Calculated properties

[r²SCAN] CaPdAl (Pbcm), (0 0 1) face, terminated by a half-occupied layer of Al, with CaPd beneath: displacement of surface aluminum atoms away from the middle of the slab = -0.27 Å
[r²SCAN+rVV10] Cs3Nb2Cl9 (P63/mmc), (10-10) face, terminated by a half-occupied layer of CsCl, with 2 Cl, CsNb, Cl, 2 Cl, Cl, CsNb, 2 Cl and CsCl beneath: displacement of surface chlorine atoms away from the middle of the slab = -0.01 Å, displacement of surface cesium atoms away from the middle of the slab = -0.09 Å